Q: What does r2SCAN+rVV10 give for a lone Cu adatom on an Pt-doped Cu(111) surface (1/4 of top-layer sites substituted) (remark: the added element's arrangement is assumed)?
A: The d_min(adatom–Cu) at the lowest-energy adsorption site is 2.37 angstrom, the height h at the preferred adsorption site, above the top atom of the clean surface is 1.87 angstrom, the Bader charge at the most stable site is 0.18 e and the size of the adatom's Hirshfeld spin moment at its lowest-energy binding site is 0.00 Bohr magnetons.